When a 2D sheet of molybdenum sulfide MoS2 (ΔL/L0 = +1.5% along the in-plane direction orthogonal to a shortest lattice vector, other dimensions clamped) is calculated with hybrid DFT (HSE06), the computed smallest direct gap is 2.053 eV.

We ran PET-OMat-S (machine-learned potential) on the iron tin silicide Fe3SnSi (R3m) ((0001) in-plane biaxial strain of +2%) and found that its V/N is 15 Å3/atom.